First-principles data

RhPt in P4/mmm (periodic 1/1 multilayer) was studied in PBE, where its N(E) within ~0.4 eV of EF equals 1.671 states/eV per atom, its direction-averaged Drude plasma frequency equals 8.771 eV, its ωp (basal plane) equals 8.643 eV, its Drude plasma energy ħω_p along the c axis equals 9.021 eV, its mean ρ0 × λ over crystal directions equals 3.332 10⁻¹⁶ Ω m² and its basal-plane ρλ equals 3.400 10⁻¹⁶ Ω m². RuRhNi2 in P3m1 was studied in PBE, where its N(E) within ~0.4 eV of EF equals 1.527 states/eV per atom, its spin polarization P close to the Fermi level equals -13.28 % and its maximum spin magnetic moment on a single atom equals 0.350 μ_B. Ta2Nb2AsP3 in Cm (periodic 1/1 multilayer) was studied in PBEsol, where its N(E) within ~0.4 eV of EF equals 0.238 states/eV per atom. NiB in Pnma was studied in PBEsol, where its N(E) within ~0.4 eV of EF equals 0.410 states/eV per atom. MnCoRu2O6 in R3 (periodic 1/1 multilayer) was studied in r2SCAN (remark: not the ground state), where its N(E) within ~0.4 eV of EF equals 0.490 states/eV per atom, its spin polarization P close to the Fermi level equals -60.22 % and its maximum spin magnetic moment on a single atom equals 2.701 μ_B. Within PBE, FeRuCo2Ni2 in Pm (1 + 1 superlattice) is found to have a N(E) within ~0.4 eV of EF of 1.367 states/eV per atom, a spin polarization P close to the Fermi level of -29.74 % and a maximum spin magnetic moment on a single atom of 2.378 μ_B. Within LDA, antiperovskite CdCNi3 in Pm-3m (remark: doubtful) is found to have a N(E) within ~0.4 eV of EF of 0.650 states/eV per atom. VMoN2 in P-6m2 was studied in revTPSS, where its N(E) within ~0.4 eV of EF equals 0.429 states/eV per atom. Within r2SCAN, FeRuSiP in Pm (1 + 1 superlattice) is found to have a N(E) within ~0.4 eV of EF of 0.445 states/eV per atom, a spin polarization P close to the Fermi level of -41.65 % and a maximum spin magnetic moment on a single atom of 1.077 μ_B. Within PBE, TiCrN2 in P4/mmm is found to have a N(E) within ~0.4 eV of EF of 0.406 states/eV per atom, a spin polarization P close to the Fermi level of 1.59 % and a maximum spin magnetic moment on a single atom of 2.416 μ_B. PdPtGeSi in Pm (periodic 1/1 multilayer) was studied in r2SCAN+D3(BJ), where its N(E) within ~0.4 eV of EF equals 0.241 states/eV per atom. TaNbW2S4Se4 in Pm (periodic 1/1 multilayer) was studied in LDA, where its N(E) within ~0.4 eV of EF equals 0.435 states/eV per atom.